According to r²SCAN+rVV10, monoclinic Na2CeNp2S6 (space group #12) has a mh* along b of 4.8 m_0, a hole effective mass at 2° from the a axis of 4.9 m_0 and a valence-band hole effective mass at an angle of 2° to the reciprocal axis c* of 31 m_0.

At the r²SCAN+rVV10 level, ZnAu2F8 (space group C2/m) shows an effective mass of holes at 3° to the c-axis of 1.3 m_0, a hole mass 3° off the bc-plane normal of 16 m_0 and a mh* along b of 18 m_0.

According to r²SCAN+U, triclinic MgMnP2O7 (space group #2) has an effective hole mass mh parallel to [1−10] of 6.6 m_0.

At the DFT-r2SCAN level, orthorhombic Ca5Si2As6 (space group #55) shows a m*h,∥c of 0.17 m_0, a mh* along b of 2.5 m_0 and a hole effective mass along the a axis of 4.2 m_0.

According to r²SCAN+rVV10, Ca(H2SO4)2(HSO4)2 (space group P-1) has a hole effective mass at 3° from the a axis of 3.9 m_0 and an effective mass of holes in a direction inclined at 19° to [01−1] of 28 m_0.

According to r²SCAN+rVV10, monoclinic SbSe6IF6 (space group #13) has a m*h,∥c of 2.1 m_0, a mh* along b of 3.8 m_0 and a mh* (⊥ bc plane) of 22 m_0.

At the r²SCAN+rVV10 level, triclinic C13H17BrCl2N2OPtS (space group #2) shows an effective mass of holes at 3° to the b-axis of 5.3 m_0.

At the r²SCAN+rVV10 level, monoclinic K3AcBi2S6 (space group #12) shows a mh* along b of 1.5 m_0 and a hole effective mass along the a axis of 1.6 m_0.

At the r²SCAN+U level, monoclinic KCrV2O7 (space group #13) shows a m*h,∥c of 6.8 m_0 and a mh* along b of 9.1 m_0.

At the DFT-r2SCAN level, Na4SnO4 (space group Cmcm) shows a m*h,∥c of 2.3 m_0, a hole effective mass along the a axis of 18 m_0 and a mh* along b of 24 m_0.

At the DFT-r2SCAN level, trigonal BaRuV2O8 (space group #147) shows a hole eff. mass (ab plane) of 9.1 m_0.

At the DFT-r2SCAN level, trigonal Rb3Lu(BO3)2 (space group #164) shows a hole eff. mass (ab plane) of 1.6 m_0.